Calculated properties

[DFT (r2SCAN)] (11-20)-oriented KRhF6 surface in No. 166, 3.8 Å thick film: electron affinity = 7.72 eV
[DFT (r2SCAN)] (100)-oriented PdTe5 surface in No. 10, 5.1 Å thick film: mean nearest-neighbour (NN) spacing = 2.793 Å, film thickness (nucleus to nucleus) = 2.913 Å, shortest interatomic distance = 2.723 Å
[WC] (10-10)-oriented BaMnP2Se8 surface in No. 147, 10.5 Å thick film: electron affinity = 5.37 eV
[hybrid DFT (HSE06)] Na2TiF6 in P-31m, S substituting for F, 1 in 18: a = 5.533 Å, unit-cell parameter c = 4.754 Å, mean separation between the doped site and its nearest neighbour (NN) = 2.374 Å, lattice volume change on a per-atom basis = 6.587 %
[SOGGA] Heusler MnRh2Al: net spin moment = 1.02 μ_B/atom
[DFT (PBEsol)] FeCo2Ga in No. 225, point defect Nb_Ga, site fraction 1/8: density of states N(E) averaged over approximately EF ± 0.4 eV = 0.609 states/eV per atom, spin polarisation in the vicinity of the Fermi level = -28.86 %, net spin magnetic moment per cell = 41.12 Bohr magnetons, largest local spin magnetic moment μ_spin = 2.836 Bohr magnetons
[DFT (r2SCAN)] MnAu2Ag in No. 119, point defect Pd_Ag, site fraction 1/9: substitutional energy = -0.65 eV
[hybrid DFT (HSE06)] Hf2InTe4 in P2/m, Nb substituting for Hf (site 1 of 2), 1 in 8: density of states N(E) averaged over approximately EF ± 0.4 eV = 0.261 states/eV per atom